{"compound": "hydroxylated monoclinic ZrO2(001), with 7.5 bridging OH per nm²", "system": "Cl atom (bonded to Zr of the surface; accepting an H bond from O) of reacted SiMe3Cl (split into C3H9Si (on O) and Cl (on Zr)), coverage 0.93 per nm²", "method": "PBEsol ΔSCF on r²SCAN+rVV10 geometries", "remark": "not checked against measurements; other products may be lower", "Cl 2p3/2 core-electron binding energy (CEBE) shift referenced to Cl attached to Si in an isolated Si(CH3)3Cl molecule [eV]": -2.61}